DFT results

[rev-vdW-DF2 on r2SCAN+rVV10 geometries] P2O5-SiO2 glass with an atomic ratio Si:P of 8:1 (model composition Si32P4O74), reaction P-O + NH3 → P-NH2 + H-O of one molecule with one P-O bond, arithmetic mean across 3 typical bonds (remark: barely checked against measurements; the glass is a bond-switching model; probably about 0.2 eV too low, to judge by coupled cluster on molecules; at some sites a higher saddle may lie on the way; at some sites the H passes by way of another atom; at some sites it includes the molecule's move from another atom, where it may react more easily): activation barrier (from the molecule's lowest state beside the bond) = 1.81 eV
[LAK on r2SCAN geometries] In-Ga-Zn oxide (amorphous, 4:2:3 metal atomic ratio), O atom (bonded to 1 Ga and 2 Zn; 3.78 Å from the defect) at interstitial H (charge -1; as H on metal; nearest metals Ga at 1.6 Å, Zn at 2.0 Å, In at 2.7 Å, Zn at 3.0 Å and Zn at 3.3 Å) (remark: such values missed their lab check; a learned potential made the glass; usually not the lowest form at this charge): quadrupole coupling C_Q of ¹⁷O = 4.08 MHz
[r2SCAN+rVV10] surface-hydroxylated α-Al2O3(0001) with bridge-bonded OH at an areal density of 15.3 nm⁻², band of the C-H stretch of CH3 bonded to O (one mode per cell) at the reacting site after the step O-H* + Hf(MeCp)2Me(OMe) → O-Hf(MeCp)2(OMe)* + CH4, computational cell 1.4 nm² in area (remark: such values missed their lab check in r2SCAN+rVV10; the product may have lower forms): harmonic wavenumber = 3002 cm-1, anharmonic wavenumber (Morse estimate) = 2864 cm-1, harmonic wavenumber with D in place of H = 2215 cm-1
[r2SCAN] InGaZnO4 with an amorphous structure, Zn atom (bonded to 5 O; 3.91 Å from the defect) at interstitial H (charge -1; as H on metal; nearest metals Zn at 1.6 Å, In at 1.9 Å, Zn at 2.6 Å, Ga at 3.0 Å and In at 3.3 Å) (remark: such values missed their lab check; a learned potential made the glass; usually not the lowest form at this charge): quadrupole coupling C_Q of ⁶⁷Zn = 23.3 MHz, field-gradient asymmetry η = 0.75